Calculated properties

1. monoclinic Sr$_6$Bi$_3$IBr$_2$ (C2/m, #12): HISS incompressibility 22 GPa
2. orthorhombic MnCo$_2$Sn$_3$ (Cmmm, #65): HSE06 (remark: doubtful: it relaxed to a cell whose proportions differ from the given one's by over 8%) incompressibility 74 GPa
3. Ba2ScO3Cl (P4/nmm): MACE-MPA-0 (machine-learned potential) incompressibility 63 GPa
4. cubic ScRuRhGa (F$\bar{4}$3m, #216): HSE06 incompressibility 185 GPa
5. Y2Se3 (C2/c): PET-OMat-S (machine-learned potential) incompressibility 46 GPa
6. monoclinic MgCdHgZnO$_4$ (Cm, #8): MACE-MPA-0 (machine-learned potential) incompressibility 100 GPa
7. orthorhombic Ti$_2$MnB$_2$ (Cmmm, #65): SevenNet-0 (machine-learned potential) incompressibility 267 GPa
8. rhombohedral CdGaBiSe (R3m, #160): PET-OMat-S (machine-learned potential) incompressibility 37 GPa
9. orthorhombic NbMoRhAl$_5$ (Pmm2, #25): PBEsol incompressibility 154 GPa
10. CaY2S3O (Cm): PBEsol incompressibility 63 GPa
11. rhombohedral YCoH$_6$ (R$\bar{3}$m, #166): rVV10 incompressibility 83 GPa
12. AgTlSiSe4 (I-4): PET-MAD-S 1.6 (machine-learned potential) incompressibility 32 GPa